Computed values

| Formula | Space group | Theory | D_calc [g cm⁻³] | Signed distance to the hull of all other phases (positive above) [meV atom⁻¹] | Cohesive energy per atom [eV atom⁻¹] | DOS at E_F [per eV per atom] |
|---|---|---|---|---|---|---|
| monoclinic InSn3Sb | Cc | r²SCAN+rVV10 | 5.60 | 62 | 3.15 | 0.00 |